At the DD-RSH-CAM level, interstitial Na in Zn2SnO4 (P4122) shows a distance from the Na atom to its nearest neighbour, O (charge +1) of 2.11 Å.
According to RPBE + defect scattering theory, Mg on Cu's site in Cu (Fm-3m) has a residual resistivity in the dilute limit of 0.595 μΩ cm per at.%.
According to B2GP-PLYP-D3(BJ)//ωB97X-D3(BJ), the gas-phase dissociative ionization e⁻ + hmds → (CH3)2SiNSi(CH3)3⁺ + CH3 + 2 e⁻ (parent molecule: bis(trimethylsilyl)aminyl radical) (remark: not checked against measurements) has a thermochemical threshold energy at 0 K of 9.28 eV.
According to r²SCAN+rVV10, a freestanding (101)-oriented rutile SnO₂ (P42/mnm) film 5 cation layers thick (zero adsorbate coverage) (remark: not checked against measurements) has a mean cation Bader charge in cation layer 1 (counted from the surface, mean of both faces) of 2.47 e, a mean cation Bader charge in cation layer 2 (counted from the surface, mean of both faces) of 2.60 e and a mean cation Bader charge in cation layer 3 (counted from the surface, mean of both faces) of 2.60 e.
At the PBE0-D3(BJ)//ωB97X-D3(BJ) level, the gas-phase dissociative electron attachment e⁻ + IrCp(chd) → Ir(chd) + Cp⁻ (chd: 1,3-cyclohexadiene) (remark: not checked against measurements) shows a thermochemical threshold energy at 0 K of 3.72 eV.
According to harmonic transition-state theory on RPBE//rev-vdW-DF2, H* + SiCH₃* → Si* + CH₄* on Ir(111) has a log10 of the forward rate constant in s⁻¹ (200 °C, per site at unit coverages) of -10.0, a log10 of the forward rate constant in s⁻¹ (300 °C, per site at unit coverages) of -6.0, a log10 of the forward rate constant in s⁻¹ (400 °C, per site at unit coverages) of -3.2 and a log10 of the backward rate constant in s⁻¹ (300 °C, per site at unit coverages) of -0.8.
At the PBEsol ΔSCF on r²SCAN geometries level, a nearest-neighbor C_O–C_Si pair in α-quartz silica (P3₂21) (charge 0, atom: Si with 3 O at 1.62 to 1.64 Å and 1 C at 1.88 Å, 1.3 Å from the defect) (remark: such values missed their lab check; the frozen core may make Si's shifts 10 to 20% too large) shows a core-level Si 2p binding-energy shift (relative to the perfect crystal) of -0.50 eV.
According to ωB97M-V/SMD//B3LYP-D4 with 12 explicit outer waters, aqueous [Zr(O2)(OH)2(H2O)2] (roughly trigonal prismatic, singlet, ligand bound by 2 O; ligand, in any protonation state: peroxide) has a total intrinsic atomic orbital charge on the outer waters of 0.01 e.
At the LDA on r²SCAN+rVV10 geometries level, an MFM capacitor at 0 V (ferroelectric: tetragonal P4mm BaTiO₃ (001), both electrodes: Rh (001)) (16 cation planes thick, ending in TiO2 below and BaO above, fcc Rh strained to fit the film, abrupt single-domain model, polarized toward the top interface) (remark: not checked against measurements; a band edge may be pinned at the Fermi level) shows an out-of-plane electric field in the film (negative if it opposes the polarization) of 0.9 MV/cm.
According to CCSD(T)//ωB97X-D3(BJ), the gas-phase dissociation Me2C=CH2 → CH3C(CH2)2 + H (parent molecule: isobutene) (remark: not checked against measurements) has a bond dissociation energy at 0 K of 3.79 eV.
At the transition-state theory on RPBE//r²SCAN+rVV10 level, the etch step CF4(g) → CF3 (on 1 O) + F (on 1 Ti) (CF4 breaking its C-F bond) on bare anatase TiO2(101) (1.16 nm² cell) (remark: not checked against measurements) shows a log10 of the rate of crossing the barrier in s⁻¹ (from the gas at 1 Torr, per free site, 25 °C) of -44.1, a log10 of the rate of crossing the barrier in s⁻¹ (from the gas at 1 Torr, per free site, 250 °C) of -24.1 and a log10 of the rate of crossing the barrier in s⁻¹ (from the gas at 1 Torr, per free site, 600 °C) of -13.3.
At the r²SCAN+rVV10 level, tetragonal (P4mm) KNbO₃(001) sandwiched between SrO-terminated SrRuO₃(001) electrodes under short-circuit conditions (17 cation planes thick, ending in NbO2, cubic perovskite SrRuO3 strained to fit the film, abrupt single-domain model, planes counted from the interface that the polarization points away from) (remark: not checked against measurements) shows an out-of-plane polar cation-anion offset in cation plane 13 of 0.09 Å, an out-of-plane polar cation-anion offset in cation plane 14 of 0.05 Å, an out-of-plane polar cation-anion offset in cation plane 15 of 0.06 Å, an out-of-plane polar cation-anion offset in cation plane 16 of 0.01 Å and an out-of-plane polar cation-anion offset in cation plane 17 of -0.01 Å.
At the rev-vdW-DF2 level, the reaction Co(EtCp)2(g) → Co(s) + 5/3 cyclo[C(CHCH3)CHCHCHCH](g) + 7/6 C2H4(g) (remark: this method missed its lab check, putting depositions too far uphill) shows an electronic reaction energy of 2.01 eV, a reaction free energy with each gas at 1 bar (200 °C) of 0.34 eV, a reaction free energy with each gas at 1 bar (300 °C) of 0.02 eV and a reaction free energy with each gas at 1 bar (400 °C) of -0.29 eV.
At the rev-vdW-DF2 level, HI* on Al/Ir-terminated IrAl(110) shows a shortest bond from adsorbate I to surface Ir of 2.72 Å and a I-H bond length within the adsorbate of 1.66 Å.
At the HSE06 on r²SCAN+rVV10 geometries level, Al₀.₆₇Sc₀.₃₃N in the flat-layer P6_3/mmc-type hexagonal structure (planarity imposed), cation sites 18.8% occupied by Hf and 6.25% vacant for charge neutrality (zero stress, one Al₂₀Sc₁₆Hf₉N₄₈ special quasirandom structure (SQS)) (remark: this method missed its lab check) shows a calculated band gap (counting any defect levels) of 2.43 eV.
According to HSE06 ΔSCF on r²SCAN+rVV10 geometries, a Cl atom (bonded to Si, and to Zn of the surface) of intact adsorbed SiH2Cl2 on pristine surface of amorphous InGaZnO₄ (at a coverage of 0.86/nm²) (remark: its lab check passed, but had no case like this; one small patch, and a learned potential made the glass; at best metastable, as a reacted form is lower) has a core-level Cl 2p3/2 binding energy (from the vacuum level of the adsorbate-free surface, calibrated to one measured line) of 206.90 eV.
According to rev-vdW-DF2, C₂H₄(ads) on TiSi(210) (Si-term., b < c < a) (remark: this method missed its lab check) has an adsorption energy (negative if bound) of -0.77 eV and a formation energy (against CH4(g) and H2(g)) of 1.58 eV.
At the r²SCAN+rVV10 level, one Ne atom in a-BN with sp² hybridization (passing through a ring of 8 B and 8 N at one periodic cell's bottleneck, centred 2.15 Å from the nearest atom of the undisturbed structure, closest contact 2.33 Å between Ne of the gas and N of the glass) (remark: the glass is a bond-switching model) shows a length of the hop over the barrier of 5.7 Å, a largest net move of an atom of the glass in the hop over the barrier of 0.1 Å, a barrier of that single hop from its shallower side (at coarser settings) of 0.61 eV and a barrier of that single hop from its deeper side (at coarser settings) of 0.78 eV.
At the DFT-LDA level, wurtzite GaN with Be on 8.33% of the cation sites and O on 8.33% of the anion sites (fully relaxed, single Ga₄₄Be₄N₄₄O₄ SQS, single domain) (remark: not checked against measurements) shows a piezoelectric constant e33 of 0.83 C/m², a piezoelectric constant e31 of -0.28 C/m², a piezoelectric constant e15 of -0.20 C/m² and a piezoelectric constant e31,f of a clamped film of -0.49 C/m².
At the HSE06 hybrid DFT level, the Re_Zr defect in monoclinic zirconia (P2₁/c) (net spin moment: 2 μB for charge +1, 3 μB for charge 0) shows a mass-weighted displacement ΔQ between the charge states (+1/0) of 4.19 amu^½ Å and a largest displacement of an atom between the charge states (+1/0) of 0.44 Å.
According to HSE06 hybrid DFT, Sn_In point defect close to the interface of amorphous HfO₂ on amorphous In₃GaZn₂O₈ (d_int = 6.6 Å (in a-In₃GaZn₂O₈, from interface #1)) (remark: one site in one model; shallow levels aren't counted) has a stable charge across the gap of amorphous In3GaZn2O8 of 1 e.
According to r²SCAN+rVV10, an MFM capacitor at V = 0 (film: Pca21 Hf₀.₅Zr₀.₅O₂ (111), both electrodes: Ru (0001)) (6 cation planes thick, ordered alloy, hcp Ru strained to fit the film, abrupt single-domain model, polarization counted from cubic fluorite, with 1/2 O removed for each outermost cation at its top interface, at the top electrode) (remark: this method missed its lab check; includes any change in the interface's bonding) has a change in the electron barrier on polarization switching (pointing away from the electrode minus toward it) of 0.03 eV, a change in the electron barrier on polarization switching (pointing away from the electrode minus toward it, scaled to a thick film) of 0.03 eV and an effective screening length of 0.005 Å.
At the TASK level, ZrNi₂Al₅ (I4/mmm) (remark: not checked against measurements) shows a Fermi surface area summed over both spins of 17.9 Å⁻², a mean Fermi velocity of 6.36 ×10⁵ m/s and a density of states at the Fermi level of 0.267 states/(eV atom).
According to r²SCAN+rVV10, an unsupported 2-cation-layer HfO₂ (001) slab cleaved from the tetragonal P42/nmc phase (indices defined for lattice constants 3.6, 3.6, 5.2 Å, nothing adsorbed, not allowed to lower its symmetry) (remark: not checked against measurements; keeps its phase only while its symmetry is held) has a mean bond length in cation layer 1 (counted from the surface, mean of both faces) of 2.015 Å.
At the HSE06 (relaxed in HSE06) + transition-state theory with r²SCAN prefactors level, an O vacancy in amorphous In-Ga-Zn oxide (In:Ga:Zn = 10:1:1) (177-atom sample no. 7) (remark: a learned potential made the glass; not checked against measurements; the highest saddle's energy is only estimated; corrected for the glass's own relaxation) shows a log10 of the defect's diffusivity in cm²/s (charge +2, at 100 °C) of -17.3, a log10 of the defect's diffusivity in cm²/s (charge +2, at 200 °C) of -14.1, a log10 of the defect's diffusivity in cm²/s (charge +2, at 300 °C) of -12.1 and a log10 of the defect's diffusivity in cm²/s (charge +2, at 400 °C) of -10.6.
At the HISS level, interstitial oxygen in amorphous indium gallium zinc oxide (In:Ga:Zn = 1:3:6) (site optimized at q = 0 to a peroxide unit, with Zn neighbors 1.96 and 1.98 Å from one O and 2.01 and 2.07 Å from the other) (remark: a learned potential made the glass; not checked against measurements, and a related check on crystals missed; a single hole may be bound too weakly; one site in one model; includes a lasting rearrangement of the glass) shows a transition level below conduction band (0/-1) of 1.27 eV and a transition level above valence band (0/-1) of 2.36 eV.
According to HSE06 hybrid DFT, a vacancy of Al in alpha-Al2O3 (R-3c) (charge -1, spin 1, about C1 symmetry, nucleus: O with 3 Al at 1.77 to 1.84 Å, 3.12 Å from the atom with the most spin) has an isotropic ¹⁷O hyperfine coupling a of -4.87 MHz, an axial ¹⁷O hyperfine coupling b (A∥ = a + 2b) of -3.99 MHz, a net spin on the atom (in its Voronoi cell) of 0.046 electrons, a net s spin on the atom (in its PAW sphere) of 0.002 electrons and a net p spin on the atom (in its PAW sphere) of 0.042 electrons.
At the r2SCAN meta-GGA level, Al-terminated D023 Al3Zr(101) with a flat, clean surface (cut with its top layer 0.49 Å above the next (Al) layer, termination variant 2, primitive surface cell) shows a relaxation of the top interlayer spacing (negative if it contracts) of -5.5 %.
According to r2SCAN meta-GGA, O interstitial in amorphous In-Zn-O (In:Zn = 1:1) (at a site where it rests at charge 0 as a peroxide ion, with O bonded to Zn at 2.08 Å, In at 2.18 Å, and O bonded to Zn at 1.96 Å, In at 2.19 Å, Zn at 2.36 Å) (remark: a learned potential made the glass; not checked against measurements, and a related check on crystals missed; one site in one model) has a transition level above valence band (0/-2) of 0.43 eV.
At the harmonic transition-state theory on r²SCAN+rVV10//rev-vdW-DF2 level, the reaction SiH2N(C(CH3)(NCH3))(CH3)* → Me-amd* + SiH2* on Si-terminated NiSi2(111) (Me-amd: N,N'-dimethylacetamidinate) (remark: the same calculation in rev-vdW-DF2 missed its lab check on barriers) shows a log10 of the forward rate constant in s⁻¹ (200 °C) of 5.0, a log10 of the forward rate constant in s⁻¹ (300 °C) of 6.4, a log10 of the forward rate constant in s⁻¹ (400 °C) of 7.4 and a log10 of the backward rate constant in s⁻¹ (300 °C, per site at unit coverages) of 6.9.
According to r²SCAN + T-matrix and Boltzmann transport, Co on Si's site in diamond cubic Si (Fd-3m) (charge +1, no free-carrier scattering, 1e20 defects/cm³) (remark: this method missed its lab check on dopants that give free carriers) has a lattice thermal conductivity at 300 K (free paths limited by boundaries to 20 nm) of 13.1 W/(m K), a lattice thermal conductivity at 300 K (free paths limited by boundaries to 100 nm) of 25.8 W/(m K) and a lattice thermal conductivity at 300 K (free paths limited by boundaries to 1000 nm) of 44.6 W/(m K).
At the transition-state theory on PBE0-D3(BJ) level, the gas-phase reaction Nb(NMe2)5 + H2O → Nb(NMe2)4(OH) + HNMe2 (remark: not checked against measurements; the reactants first form a complex; the barrier from the reactants' complex may be much higher) shows a log10 of the rate per molecule in s⁻¹ under 100 Pa of the co-reactant (200 °C) of 2.4, a log10 of the rate per molecule in s⁻¹ under 100 Pa of the co-reactant (300 °C) of 2.3 and a log10 of the rate per molecule in s⁻¹ under 100 Pa of the co-reactant (400 °C) of 2.2.